r2SCAN run on Si3CO8 [C2] finished: computed smallest direct gap = 6.859 eV
PBEsol run on NbPtSi2 [P4/nmm], at the lattice parameters of NbNiSi2 finished: computed electronic band gap = 0.00 eV